We ran MACE-MPA-0 (machine-learned potential) on tetragonal Zr2LaKO6 (space group P4/mmm, #123) and found that its elastic stiffness constant C44 is 61.67 GPa, its ν (Hill average) is 0.292, its longitudinal acoustic velocity (polycrystalline average) is 7.196 km s⁻¹, its transverse acoustic velocity v_T in polycrystalline form is 3.902 km s⁻¹ and its θ_D from the mean sound velocity is 531.0 K.
We ran PET-MAD-S 1.6+D3(BJ) (machine-learned potential) on trigonal ordered In0.75Ga0.25Se (space group P3m1, #156) and found that its elastic stiffness constant C44 is 8.92 GPa.